{"compound": "crystalline IrNb/ZrO2", "method": "r²SCAN with HSE06 band edges", "remark": "a learned potential made the glass; doubtful", "hole barrier [eV]": 3.73}
{"compound": "RuTe2(111) (Pa-3)/SnS(100) (Pnma)", "method": "r²SCAN+rVV10 with HSE06 band edges", "valence offset (film less substrate) [eV]": -0.56, "conduction offset (film less substrate) [eV]": -1.09}